crystal	space group	system	method	electronic density of states near the Fermi level (within about 0.2 eV) [states/eV per atom]	free-carrier plasma energy averaged over all directions [eV]	c-axis Drude plasma frequency [eV]	mean ρ0 × λ over crystal directions [10⁻¹⁶ Ω m²]	ρ0λ within the basal plane [10⁻¹⁶ Ω m²]	ρ × λ parallel to the c axis [10⁻¹⁶ Ω m²]
intermetallic Y3Ru2Pt	P4/mmm	lattice parameters set to Y3Ru2Ni values	r2SCAN	0.359	4.771	5.464	15.66	17.56	12.88